Computed values

compound; space group; theory; remark; formation energy [eV/atom]
CuMnCl3I; P1; DFT-r2SCAN; doubtful: it includes the strain energy of another functional's geometry; -0.9
Y4Hf3Si3O18; Cm; MACE-MPA-0 (machine-learned potential); -; -3.3
Ge2SeTe; Pmn21; DFT (LDA); -; -0.1
Nb2FeCoNi2GaAl; Pmm2; DFT-r2SCAN; -; -0.3